Calculated properties

- S substituted for the threefold N of a dangling bond backed by two Al and one Ga, near the interface of SiO₂ with the polar faces of Al₀.₂₅Ga₀.₇₅N, depth 1.0 Å in the Al₀.₂₅Ga₀.₇₅N, N-polar (0001̄) face against SiO₂, interface 2: HSE06 hybrid DFT (remark: one site in one model; shallow levels aren't counted; the defect moves or rebonds away from this site) thermodynamically stable charge state for EF at the Al₀.₂₅Ga₀.₇₅N valence band maximum 2 e, stable charge state at the CBM of Al₀.₂₅Ga₀.₇₅N 0.00 e